Computed values

At the r2SCAN meta-GGA level, an O vacancy with added F near the interface of SiO2 on Si0.75Ge0.25(001) strained to Si (at a depth of 1.8 Å in amorphous SiO2 from interface 1) (remark: one site in one model; its depth differs with its charge; not checked against measurements) shows a binding energy (positive if bound) relative to interstitial F 5.3 Å into the amorphous SiO2 (Fermi level at the VBM of Si0.75Ge0.25) of 1.57 eV.